1. TiMnAs [No. 189]: r2SCAN modulus of elasticity in shear 81 GPa, modulus of elasticity 199 GPa
2. Be2Sc2CO3 [No. 4]: r2SCAN theoretical density 3.57 g/cm3, energy relative to competing phases 129 meV/atom, cohesive energy 6.41 eV atom⁻¹
3. MoCr2Al8 [No. 12]: r2SCAN heat of formation -0.2 eV atom⁻¹
4. alarsite (AlAsO4): the RPA on formation and cohesion (on r2SCAN's orbitals) formation energy E_f at the RPA level -2.29 eV atom⁻¹, RPA atomization energy per atom 4.93 eV atom⁻¹ [experimental value: formation enthalpy = -1431.1 kJ/mol (298.15 K)]
5. CaLaO2 [No. 141]: r2SCAN heat of formation -3.0 eV atom⁻¹
6. Y2Zn2Se5 [Cm]: r2SCAN+rVV10 theoretical density 5.04 g/cm3, energy relative to competing phases 17 meV/atom, cohesive energy 4.41 eV atom⁻¹
7. Ca2FeNbO6 [C2/c]: r2SCAN maximum atomic magnetic moment μ_max 3.84 Bohr magnetons, magnetic polarization J 0.00 T, min(E_non-FM) − EFM -195 meV per magnetic atom
8. Fe2Al5Ge3 [R-3m]: r2SCAN magnetization M 0.0 μ_B/atom
9. RbSnBi [No. 186], non-spin-polarized: r2SCAN theoretical density 5.55 g/cm3, cohesive energy 2.45 eV atom⁻¹
10. Mg2VSe4F [No. 6]: r2SCAN+rVV10 heat of formation -1.5 eV atom⁻¹
11. TiSn3Sb5 [Pm]: r2SCAN+rVV10 computed band-gap energy 0.0 eV
12. Ge2Sb [No. 166]: r2SCAN heat of formation 0.1 eV atom⁻¹
13. Al3Si4Sb3 [Pca21]: r2SCAN+rVV10 heat of formation -0.1 eV atom⁻¹
14. Nb3P4 [No. 166]: r2SCAN+rVV10 heat of formation -0.9 eV atom⁻¹
15. Ni2Pd3(0001) [No. 166]: r2SCAN γ_surf 1.2 J/m2
16. Bi2Fe2O5 [Cmce]: r2SCAN+U+rVV10 magnetization M 0.0 μ_B/atom